Simulation summary

## BaCuZnAs$_2$ (space group I-4m2), $\mathrm{Sr_{Ba}}$, 1/5 substitution
PET-OMat-S (machine-learned potential) results
substitutional energy: 0.18 eV

## CoNiGe2Si2 (space group R3m), Al substituting for Co, 1 in 4
PBE results
remark: doubtful: it includes the strain energy of another functional's geometry
substitutional energy: 2.08 eV